Formula; Space group; Theory; Result
Zn2NI; Pnma; r²SCAN; "Bader partial charge averaged over Zn sites 1.03 e; Bader partial charge averaged over N sites -1.46 e; Bader partial charge averaged over I sites -0.60 e"
C10H12I8N2Te; C2/c; r2SCAN+rVV10; "Bader partial charge averaged over C sites 0.20 e; Bader partial charge averaged over H sites 0.18 e; Bader partial charge averaged over N sites -1.35 e; Bader partial charge averaged over Te sites 0.86 e; Bader partial charge averaged over I sites -0.30 e"
PuCa2NaBr8; P2/m; r2SCAN+U; "Bader partial charge averaged over Na sites 0.88 e; Bader partial charge averaged over Ca sites 1.58 e; Bader partial charge averaged over Pu sites 1.98 e; Bader partial charge averaged over Br sites -0.75 e"
LaCoIr2Ga4; R-3m; r²SCAN; "Bader partial charge averaged over La sites 1.50 e; Bader partial charge averaged over Co sites 0.05 e; Bader partial charge averaged over Ir sites -1.41 e; Bader partial charge averaged over Ga sites 0.32 e"
In2Pd2MgLi; P-3m1; r²SCAN; "Bader partial charge averaged over Li sites 0.85 e; Bader partial charge averaged over Mg sites 1.56 e; Bader partial charge averaged over Pd sites -1.25 e; Bader partial charge averaged over In sites 0.05 e"
ZnIrRh2; P4/mmm; r²SCAN; "Bader partial charge averaged over Rh sites -0.17 e; Bader partial charge averaged over Ir sites -0.05 e; Bader partial charge averaged over Zn sites 0.38 e"
SrMnCoAs2; I-4m2; r²SCAN; "Bader partial charge averaged over Sr sites 1.46 e; Bader partial charge averaged over Mn sites 0.78 e; Bader partial charge averaged over Co sites 0.25 e; Bader partial charge averaged over As sites -1.24 e"
CmSi3N5; P2_12_12_1; r²SCAN; "⟨q_Bader⟩(Cm) 2.03 e; Bader partial charge averaged over Si sites 3.19 e; Bader partial charge averaged over N sites -2.32 e"
Zr6O2N; Pnnm; r²SCAN; "Bader partial charge averaged over Zr sites 0.86 e; Bader partial charge averaged over O sites -1.49 e; Bader partial charge averaged over N sites -1.93 e"
Au3Pd4Hf; P4/mmm; r²SCAN; "Bader partial charge averaged over Hf sites 1.90 e; Bader partial charge averaged over Pd sites -0.24 e; Bader partial charge averaged over Au sites -0.31 e"
CaYbCN2I2; Cm; r2SCAN+rVV10; "Bader partial charge averaged over Ca sites 1.56 e; Bader partial charge averaged over Yb sites 1.58 e; Bader partial charge averaged over C sites 1.71 e; Bader partial charge averaged over N sites -1.67 e; Bader partial charge averaged over I sites -0.75 e"
Zr4RhCd; P4/mmm; r²SCAN; "Bader partial charge averaged over Zr sites 0.69 e; Bader partial charge averaged over Rh sites -1.75 e; Bader partial charge averaged over Cd sites -1.01 e"
Ag2MgSb; I4/mmm; r²SCAN; "Bader partial charge averaged over Mg sites 1.59 e; Bader partial charge averaged over Ag sites -0.36 e; Bader partial charge averaged over Sb sites -0.86 e"
C8H4Cu3IN8; C2/m; r2SCAN+rVV10; "Bader partial charge averaged over Cu sites 0.63 e; Bader partial charge averaged over C sites 0.25 e; Bader partial charge averaged over N sites -0.47 e; Bader partial charge averaged over H sites 0.08 e; Bader partial charge averaged over I sites -0.48 e"
SnBa2Te2F2; P-4m2; r2SCAN+rVV10; "Bader partial charge averaged over Ba sites 1.57 e; Bader partial charge averaged over Sn sites 0.67 e; Bader partial charge averaged over Te sites -1.04 e; Bader partial charge averaged over F sites -0.87 e"
MnNiI4; R-3m; r2SCAN+U+rVV10; "Bader partial charge averaged over Ni sites 0.79 e; Bader partial charge averaged over Mn sites 1.21 e; Bader partial charge averaged over I sites -0.50 e"